compound	symmetry	case	theory	result
TiSn4S5Se5	P3m1	-	HSE06+D3(BJ)	computed maximum bandgap in the neighbourhood of the Fermi energy 0.839 eV; computed E_LUMO − E_HOMO 0.839 eV
SrCa3Zn8	P3m1	neutral Sr-on-Ca antisite (next to 3 Ca, 1 Sr and 12 Zn), 36-atom cell	vdW-DF3-opt1	DOS within ~0.4 eV of E_F 0.488 states/eV per atom